Calculated properties

alpha-NiS (space group P63/mmc), interstitial Li
functional: DFT-r2SCAN
remark: with one Ni atom pushed out of its site
voltage for one added Li atom: -0.04 V
volume that one added Li atom takes up: 12.9 Å³

Ni$_{7}$Si$_{3}$ (space group C2/m, no. 12), Li interstitial (Li$_\text{i}$)
functional: DFT-r2SCAN
voltage for one added Li atom: -2.06 V
volume that one added Li atom takes up: 13.9 Å³
change of the cell's net moment with one Li atom added: 0.00 μB

gamma-Ni$_{31}$Si$_{12}$, Li interstitial (Li$_\text{i}$)
functional: DFT-r2SCAN
remark: with one Ni atom pushed out of its site
voltage for one added Li atom: -0.07 V
volume that one added Li atom takes up: 11.9 Å³